We ran r²SCAN on ScMg₂In in Amm2, #38 and found that its L* is 81, its redness (a*) is 2, its CIELAB b* is 4 and its CIELAB chroma is 5.

When Mn2Pd4GaSb in R-3m is calculated with r²SCAN, the L* is 71, the redness (a*) is 6, the CIELAB b* is 4 and the CIELAB chroma is 7.

We ran r²SCAN on Y₃Ni₄Ga₂ in C2/m, #12 and found that its L* is 79, its redness (a*) is -1, its CIELAB b* is 3 and its CIELAB chroma is 3.

We ran r²SCAN on MgVRh in P4/nmm, #129 and found that its L* is 83, its redness (a*) is 3, its CIELAB b* is 3 and its CIELAB chroma is 5.